Compound  Space group  Case  Theory  Remark  Result
CuThNS  No. 166  -  HSE06  -  theoretical Eg (direct) 2.46 eV
TiRhAs  No. 62  compare: structure  RPBE against the same structure relaxed again  -  RPBE energy relative to the lower-energy structure reported for its trial 15 meV/atom
Li₁₃W₁₅N₂₈  No. 146  -  r2SCAN  the magnetic order is undecided  maximum magnetic moment on an individual atom 0.04 μ_B; saturation magnetisation μ_0M_s 0.02 T; magnitude of the spin polarization at the Fermi level 4 %; energy of the lowest non-ferromagnetic order relative to the ferromagnetic state 0.0 meV per magnetic atom
BaCu₂O₂(101) surface  No. 141  -  r2SCAN  -  surface energy γ 0.8 J/m²
CsHf₆Te₂Se₂  No. 115  -  r²SCAN+rVV10  -  net magnetic moment μ 0.0 μB/atom
Ni₆CuZnN₂  No. 221  -  PBEsol  -  K0 228 GPa
Mg₂Ni₃Cu(11-20) surface  No. 166  without spin polarization  r2SCAN  -  surface energy γ 1.8 J/m²
GaAlO₃  No. 33  -  r²SCAN+rVV10  -  volume per atom 10 Å^3/atom
Ru₃Rh(100) surface  No. 38  -  r2SCAN  -  surface energy γ 2.7 J/m²
NaTeOF₅  No. 2  -  r²SCAN+rVV10  -  net magnetic moment μ 0.0 μB/atom
K7BiTe2  Immm  -  r²SCAN+rVV10  -  heat of formation -0.9 eV per atom
LiMgMnIn₁₄As₁₆(111) surface  No. 42  -  r2SCAN  on the MgIn3As4 side of (111), O next to In, H to As  energy barrier for H₂O dissociation from the molecularly adsorbed state (r²SCAN) 0.96 eV; transition-state (TS) energy for H₂O splitting at the r2SCAN level -0.14 eV; r2SCAN energy of H₂O fragments coadsorbed on neighboring sites -0.26 eV
Sr₃₉LaCu₁₅CdO₆₄  No. 5  -  r²SCAN+U  -  volume per atom 14 Å^3/atom
PbHf₇Zr₈O₃₂  No. 121  -  r2SCAN  -  rigidity modulus 50 GPa; Young's modulus (Y) 136 GPa
LiNbO3-type MgSnO₃  -  -  r2SCAN  -  heat of formation -2.3 eV per atom
Al₃SbP₂  No. 119  elements: metals  r²SCAN+rVV10  -  minimum site-exchange energy of two unlike atoms 3.47 eV